low-density amorphous structure of InGaZnO4 at 5.24 grams per cubic centimetre, O atom (neighbours Zn at 1.92 Å (which has 4 O), In at 2.07 Å (4 O), In at 2.12 Å (4 O); 1.87 Å from the defect) at an O vacancy (charge +2; the missing O was bonded to 1 In, 1 Ga and 1 Zn; nearest metals Zn at 1.8 Å, In at 2.3 Å, Ga at 2.5 Å, Ga at 3.5 Å and In at 4.0 Å)
functional: r2SCAN with half a core hole
remark: such values missed their lab check; a learned potential made the glass; includes a lasting rearrangement of the glass
O K-edge XAS onset shift vs. the same atom in the defect-free structure: 0.77 eV
shift in the center of gravity of the O K-edge absorption relative to the same atom without the defect: -0.38 eV

amorphous ternary oxide containing indium and zinc in a mole ratio of 1 to 2, O atom (neighbours Zn at 2.01 Å (which has 4 O), Zn at 2.03 Å (5 O), In at 2.05 Å (4 O), In at 2.25 Å (4 O); 2.44 Å from the defect) at an O vacancy (charge 0; the missing O was bonded to 4 In; nearest metals In at 1.7 Å, In at 1.8 Å, In at 2.5 Å, Zn at 2.9 Å and In at 2.9 Å)
functional: LAK with a full core hole on r2SCAN geometries
remark: such values missed their lab check; a learned potential made the glass; includes a lasting rearrangement of the glass
O K-edge XAS onset shift vs. the same atom in the defect-free structure: -0.42 eV
shift in the center of gravity of the O K-edge absorption relative to the same atom without the defect: -0.07 eV